{"compound": "Mg2AgAl", "space_group": "P63/mmc", "system": "at the lattice parameters of Mg2CuAl", "method": "HSE12", "calculated band gap E_g [eV]": 0.00}
{"compound": "monoclinic Pt3Si", "system": "+1.5% equibiaxial strain in (001)", "method": "HSEsol", "calculated band gap E_g [eV]": 0.00}
{"compound": "Pb2Zn2SeTe3", "space_group": "P-4m2", "method": "r²SCAN", "calculated band gap E_g [eV]": 0.28}
{"compound": "Ni6Ga2Al", "space_group": "C2/m", "method": "HSEsol", "calculated band gap E_g [eV]": 0.00}
{"compound": "monoclinic AgSbS2", "space_group": "C2/c", "system": "+2.4% equibiaxial strain in (100)", "expt.": "unstrained AgSbS2 (miargyrite, C2/c): band gap = 1.7 eV", "method": "HSE06@PBE", "calculated band gap E_g [eV]": 2.20}
{"compound": "GaAlPAs", "space_group": "P3m1", "system": "biaxially strained by +3% in the (0001) plane, cell otherwise fixed", "method": "QSGW", "calculated band gap E_g [eV]": 2.05}
{"compound": "Sn2Ge7Si", "space_group": "Cm", "method": "N12", "calculated band gap E_g [eV]": 0.00}
{"compound": "PbNiC2O6", "space_group": "R-3m", "system": "external pressure of 2.5 GPa", "method": "M05-2X", "remark": "doubtful: the k-points may have missed a band edge, or a crossing of bands", "calculated band gap E_g [eV]": 7.63}